Crystal & System & Theory & Remark & Harmonic mean of the directional hole effective masses [m₀] \\
\hline
CdCl2 (cadmium dichloride) & sheet & WC & doubtful & 1.070 \\